Simulation summary

Within hybrid DFT (HSE06), Cs3K2AuSb2 (R-3m) (+1.2% biaxial strain in the (0001) plane) is found to have a calculated bandgap energy of 1.55 eV. BaHfBi<sub>2</sub> (#166) was studied in PET-OMat-S (machine-learned potential), where its frequency of the lowest Γ-point optical mode (negative values denote imaginary frequencies) equals 70.19 cm-1. Nb<sub>2</sub>TiSnS<sub>8</sub> (#2) (under uniaxial strain of +3% in the [001] direction, other dimensions fixed) was studied in HSE06+D3(BJ), where its calculated bandgap energy equals 0.00 eV. Ta<sub>2</sub>Si (#140) ((001) plane strained biaxially by -3%) was studied in DFT (PBEsol), where its volume equals 15.4 Å3/atom. Within PET-OMat-S (machine-learned potential), ZnSnS<sub>2</sub> (#12) is found to have a volume of 21.1 Å3/atom. Within HSE12s, Ba<sub>2</sub>Br<sub>5</sub> (#72) ((001) plane strained biaxially by -2.25%) is found to have a calculated bandgap energy of 0.00 eV. Within hybrid DFT (HSE06), K<sub>2</sub>CdBr<sub>2</sub>Cl<sub>2</sub> (#12) ((001) in-plane biaxial strain of -2.25%, no out-of-plane cell relaxation) is found to have a mean nearest-neighbour distance of 2.809 angstrom, a shortest bond length from Br to its first coordination sphere of 2.842 angstrom and a maximum distance from Br to its first-shell neighbors of 2.842 angstrom. AgCuAl2O4 (P-6m2) (-0.5% biaxial strain in the (0001) plane) was studied in rMS-RPBEl, where its ΔE vs. the undeformed cell equals 0.729 meV/atom and its mean in-plane stress σ<sub>∥</sub> (positive = tensile) equals -1.735 GPa.